Calculated properties

Ca2Al2O5(010) deposited on BaTe(100)
functional: r²SCAN+rVV10
interfacial work of separation: 0.919 J/m2
shortest interatomic distance across the interface: 2.48 angstrom
interface dipole (ID): 0.478 eV

a-ZrO2–Ni3La interface
functional: r2SCAN meta-GGA
remark: a learned potential made the glass
Φ_m,vac (separated metal slab): 2.79 eV
W_sep (unrelaxed): 2.43 J/m2

NbSe2(0001) deposited on rhombohedral Ga2O3(0001)
functional: r²SCAN+rVV10
remark: this method failed a lab check: work of separation
interfacial work of separation: 0.507 J/m2

Ga4AlAs5 (R3m)
functional: HSE06 hybrid DFT
calculated direct gap E_g^dir: 1.59 eV
measured: Al0.2Ga0.8As (alloy, F-43m): band gap 1.76 eV (film, low temperature, -400 mV bias, photocurrent onset)

Bi2GeTe4(0001) deposited on GeSb2Te4(0001)
functional: r²SCAN+rVV10
interfacial work of separation: 0.330 J/m2
shortest interatomic distance across the interface: 3.90 angstrom
interface dipole (ID): 0.0149 eV

I4/mcm Ba3SiO5(112) on Pnnm InS(100)
functional: r²SCAN+rVV10
interfacial work of separation: 0.485 J/m2
shortest interatomic distance across the interface: 2.01 angstrom
interface dipole (ID): -2.46 eV

NaYS2(0001) deposited on Cs2HgO2(110)
functional: r²SCAN+rVV10
interfacial work of separation: 0.601 J/m2
shortest interatomic distance across the interface: 2.24 angstrom
interface dipole (ID): -0.686 eV

R-3c LaAlO3(10-14) on Fm-3m K2O(110), fit 2
functional: r²SCAN+rVV10
interfacial work of separation: 0.997 J/m2
shortest interatomic distance across the interface: 2.20 angstrom
interface dipole (ID): 2.43 eV

TmTl(110) deposited on GeS(001)
functional: r²SCAN+rVV10
shortest interatomic distance across the interface: 2.61 angstrom
interface dipole (ID): -0.349 eV

SnO2(110) covered by TaIr3(110)
functional: r²SCAN+rVV10 with HSE06 band edges
remark: this method failed a lab check: a barrier's change between two metals on one substrate
Schottky barrier to the conduction band: -0.156 eV
Schottky barrier to the valence band: 3.01 eV

monolayer SnSe on Au(111)
functional: r²SCAN+rVV10
W_ad (unrelaxed): 0.880 J/m2
interfacial spacing: 2.74 angstrom
contact work function: 5.32 eV
ΔE_vac on adding the sheet: -0.834 eV

SrTiO3(110)/LiZnN(110) stack
functional: r²SCAN+rVV10 with HSE06 band edges
barrier height for holes going from SrTiO3 to LiZnN: -2.10 eV
barrier height for electrons going from LiZnN to SrTiO3: -0.663 eV

Rh3Y7 (P6_3mc)
functional: r2SCAN meta-GGA
density: 5.94 g cm⁻³
E_compound − E_competing phases: 6 meV atom⁻¹
cohesive energy per atom: 5.12 eV/atom
electronic DOS g(E_F): 0.62 per eV per atom

tetragonal YSi2(001) deposited on RbTmO2(0001)
functional: r²SCAN+rVV10
shortest interatomic distance across the interface: 3.47 angstrom
interface dipole (ID): 3.13 eV

LaPb3(100) deposited on LaTe(100)
functional: r²SCAN+rVV10
interfacial work of separation: 1.06 J/m2
shortest interatomic distance across the interface: 3.27 angstrom
contact potential difference (CPD): 1.38 eV

Ag2MoO4(110)/SrTiO3(110) stack
functional: r²SCAN+rVV10 with HSE06 band edges
barrier height for holes going from Ag2MoO4 to SrTiO3: 0.176 eV
barrier height for electrons going from SrTiO3 to Ag2MoO4: 0.336 eV